a 6-atom Al cluster on bare TiN(111), ending in Ti, lowest flat-lying form | DFT-PBEsol (remark: the slab's magnetism may be an artefact) | shortest Al-Al distance within the cluster 2.68 Å | shortest distance to a surface Ti atom 2.67 Å | net Bader charge on the cluster -2.34 e | net Hirshfeld spin moment on the cluster 0.0 μB | adhesion energy against the free cluster frozen in this shape (positive if bound) 15.35 eV
vanadium-on-hafnium defect in a suspended monolayer of 1T-HfSe2 | rev-vdW-DF2 (remark: such values missed their lab check) | transition level above valence band (-1/-2) 0.74 eV | transition level below conduction band (-1/-2) -0.17 eV | transition level relative to the vacuum level (-1/-2) -4.96 eV
gaseous YCl, name: yttrium monochloride | ωB97M-V//ωB97X-D3(BJ) | Y 4d share of the extra electron's orbital in the relaxed anion 80 % | share of the extra electron's orbital in the relaxed anion that lies outside the free atoms' occupied shells 20 % | root-mean-square radius of the extra electron's orbital in the relaxed anion 1.7 Å
a-InGaZnO (In:Ga:Zn = 5:1:3), O atom (neighbours Zn at 2.11 Å (which has 4 O), In at 2.12 Å (5 O), Zn at 2.20 Å (5 O), In at 2.32 Å (5 O); 2.54 Å from the defect) at an O vacancy (charge +2; the missing O was bonded to 3 In; nearest metals In at 2.3 Å, In at 2.6 Å, In at 2.6 Å, Zn at 2.9 Å and In at 2.9 Å), 1 eV broadening, energy scale calibrated to ZnO's measured peak | r2SCAN with a full core hole (remark: such values missed their lab check; a learned potential made the glass) | onset of the O K-edge absorption (where the cross-section reaches 0.25 Mb) 531.06 eV | centroid of the O K-edge absorption (over 528 to 548 eV) 538.03 eV | peak energy of the O K-edge absorption (1st of 3 peaks) 532.6 eV | peak energy of the O K-edge absorption (2nd of 3 peaks) 537.3 eV | peak energy of the O K-edge absorption (3rd of 3 peaks) 544.4 eV
α-Al2O3 [R-3c], interstitial Cu, charge +2, spin 1/2, about Ci symmetry, nucleus: Al with 6 O at 1.82 to 2.08 Å, 2.84 Å from the atom with the most spin, mean of 2 alike | DD-PBE0 on HSE06 geometries | quadrupole coupling eQVzz/h of ²⁷Al -2.84 MHz | net spin on the atom (in its Voronoi cell) 0.000 electrons
surface reaction SiCl2F2(ads) → SiCl2F(ads) + F(ads) on C49-TiSi2(021) with Si termination (lattice parameters a < c < b) | harmonic transition-state theory on RPBE//rev-vdW-DF2 (remark: the reactant is unbound in this method, so this means little) | log10 of the forward rate constant in s⁻¹ (200 °C) 0.0 | log10 of the forward rate constant in s⁻¹ (300 °C) 2.1 | log10 of the forward rate constant in s⁻¹ (400 °C) 3.6
rearranged form of amorphous Si3N4 with F and NH, after replacing 0.9 N per nm² by 3 F each, 1.16 nm² cell | RPBE//r2SCAN+rVV10 (remark: one patch of a glass that a learned potential made) | shift of the vacuum level from the unmodified surface (against the potential deep in the slab) 0.25 eV
In_S point defect in suspended monolayer 2H-WS2 | r2SCAN+rVV10 (remark: such values missed their lab check) | transition level above valence band (+1/0) 0.64 eV | transition level below conduction band (+1/0) 1.34 eV | transition level relative to the vacuum level (+1/0) -5.31 eV | transition level above valence band (0/-1) 1.72 eV | transition level below conduction band (0/-1) 0.25 eV | transition level relative to the vacuum level (0/-1) -4.23 eV
(10-11)-oriented, silicon-terminated hexagonal MoSi2 with an atomic chlorine overlayer, 1.07 nm² cell | r2SCAN+rVV10//rev-vdW-DF2 (remark: not checked against measurements; the surface itself rearranges; at best metastable in rev-vdW-DF2; may be far too high, as forms that rebuild the surface were set aside) | mean formation energy per adsorbate (13.1 per nm², against Cl2(g)) -1.58 eV
ruthenium monoaluminide [Pm-3m], Co_Ru at the unstable stacking fault (USF) of the [001](110) slip system | PBEsol on r2SCAN geometries (remark: not checked against measurements; the reference site may not be converged; this method finds another magnetic state; the straight path's top, though a path that relaxes sideways is lower) | segregation energy (on the site nearest the fault plane, negative if bound) 0.303 eV | segregation energy (on the lowest site near the fault, negative if bound) -0.003 eV
wurtzite ZnO [P63mc], vacancy of Zn, charge +1, spin 3/2, about C3v symmetry, nucleus: O with 4 Zn at 1.95 to 1.98 Å, 3.04 Å from the atom with the most spin, mean of 6 alike | r2SCAN on HSE06 geometries (remark: in a test radical the isotropic part was over 25% off the all-electron value) | isotropic ¹⁷O hyperfine coupling a -1.34 MHz | axial ¹⁷O hyperfine coupling b (A∥ = a + 2b) -2.24 MHz
manganese impurity at the (11-21)[1-100] symmetric tilt boundary in hexagonal close-packed ruthenium, substituting on the most open Ru site, one solute atom per 0.84 nm² | DFT-r2SCAN (remark: this method missed its lab check) | segregation energy from a substitutional site in bulk Ru (negative if bound) -0.36 eV
a free-standing (-101) film of 7 cation layers cut from monoclinic (P21/c) Hf0.5Zr0.5O2, Hf and Zr in alternate planes, bare | r2SCAN+rVV10 (remark: not checked against measurements) | surface stress along the cell's 5.21 Å edge (positive if tensile) -3.85 N/m | surface stress perpendicular to the cell's 5.21 Å edge (positive if tensile) 1.44 N/m | magnitude of the shear surface stress along the cell's 5.21 Å edge 0.19 N/m
amorphous Al2O3 on amorphous SiO2, Al atom (bonded to 6 O at 1.85 to 2.13 Å; 1.3 Å into the amorphous Al2O3 from the interface) in a stack | HSE06 ΔSCF (remark: atoms' shifts narrowly missed their lab check; one small model of the interface; the frozen core made Al's shifts 12% off in test molecules) | core-level Al 2p binding-energy shift (relative to the mean line inside the amorphous Al2O3) 0.47 eV
aqueous oxidation of the Si-H bond of Si(OSiH3)(SiH3)2-H (a cluster model of silicon's native oxide) by H2O2, 3 further explicit waters, etchant at 1 mol/L, multistep oxidation | PBE0-D3(BJ)/SMD//B3LYP-D4 (remark: this method missed its lab check) | Gibbs energy of the reactant complex relative to the separated reactants (25 °C) 29.8 kJ/mol | Gibbs energy of the intermediate relative to the separated reactants (adduct, 25 °C) 75.6 kJ/mol | Gibbs energy of the second transition state relative to the separated reactants (H-O forms, Si-H breaks, O-O breaks and H transfer, 25 °C) 109.5 kJ/mol | Gibbs energy of the product complex relative to the separated reactants (25 °C) -414.6 kJ/mol
asymmetric 22.6° grain boundary (13 -11 3)/(7 13 -9) (Σ13) in L12 Al3Sc | DFT-r2SCAN | excess volume per area 0.44 Å | shortest Al-Al distance 2.55 Å | shortest Al-Sc distance 2.71 Å | shortest Sc-Sc distance 3.02 Å